When rhombohedral Bi2CaHf (space group R-3m) is calculated with r2SCAN+rVV10, the average Bader volume per Ca atom is 15.0 Å3, the average Bader volume per Hf atom is 17.2 Å3 and the average Bader volume per Bi atom is 42.4 Å3. When triclinic H7K2O9P3 (space group P-1) is calculated with r²SCAN, the average Bader volume per K atom is 20.4 Å3, the average Bader volume per H atom is 5.3 Å3, the average Bader volume per P atom is 3.8 Å3 and the average Bader volume per O atom is 18.8 Å3.